KMgScCl6 [P-31c] by r2SCAN+rVV10 → volume per atom 27 Å3/atom